compound; space group; system; method; density of states within about 0.4 eV of the Fermi level [states/eV per atom]
TaSn2S2Se4; P3m1; -; HISS; 0.191
Y3Si2; P4/mbm; Al substitutional on Si, 6.25% Al; MS-PBEl; 0.765